DFT results

| formula | case | functional | remark | van der Waals surface coverage | D_max of the openings in the layer [Å] | mean z_top of the molecules above the surface [Å] |
|---|---|---|---|---|---|---|
| a-Al2O3 (7.2 OH/nm²) | inhibitor layer of butylamine (bound by BuNH2 + OH* → C4H10N* + H2O), in-plane cell area 1.11 nm², areal density of 0.9 molecules/nm² | r2SCAN+rVV10 | one patch of a glass that a learned potential made; some protons have moved; the slab has a lower form | 0.30 | 7.6 | 2.8 |
| clean molybdenum (110) surface | inhibitor layer of tris(dimethylamino)(methyl)silane (bound by SiMe(NMe2)3 → SiC5H15N2* + C2H6N*), in-plane cell area 1.54 nm², areal density of 0.7 molecules/nm² | r2SCAN+rVV10 | - | 0.47 | 6.3 | 4.7 |
| amorphous SiO2 with 4.1 OH per nm² | inhibitor layer of dichlorodimethylsilane (bound by SiMe2Cl2 + H* → SiC2H6Cl* + HCl), 1.45 nm² cell, 0.7 molecules per nm² | r2SCAN+rVV10 | one patch of a glass that a learned potential made; the slab has a lower form; this layer may not form | 0.20 | 10.1 | 2.9 |